ReSSe (space group P3̄m1) by MS2 (remark: doubtful: it includes the strain energy of another functional's geometry) => ΔE_f -0.15 eV atom⁻¹